DFT results

formula & symmetry & system & functional & result \\
\hline
InGaZnO$_{4}$ & No. 10 & complex formed by a N dopant on an O site and a Li dopant on a Zn site, Ga and Zn ordered in rows, charge +3, spin 1/2, on the O site with 2 Ga and 2 Zn at a mean 1.99 Å, about C1 symmetry, nucleus: Zn with 4 O at 1.93 to 2.16 Å, 3.01 Å from the atom with the most spin & PBEsol on HSE06 geometries & ⁶⁷Zn quadrupolar coupling constant C$_{Q}$ 49.0 MHz; atomic spin population (Voronoi partitioning) 0.004 electrons \\
wurtzite ZnO & - & complex formed by a Zn monovacancy and a N dopant on an O site, charge -2, spin 1/2, about Cs symmetry, nucleus: Zn with 1 N at 1.90 Å and 3 O at 1.98 to 2.03 Å, 1.9 Å from the atom with the most spin, mean of 2 alike & HSE06 & ⁶⁷Zn quadrupolar coupling constant C$_{Q}$ -23.4 MHz; EFG asymmetry parameter η 0.66; atomic spin population (Voronoi partitioning) 0.013 electrons; local s-channel spin population (PAW-sphere projection) -0.007 electrons; net p-electron spin within the atom's projector augmented-wave sphere -0.003 electrons; d-projected spin magnetization within the atom's PAW sphere 0.018 electrons \\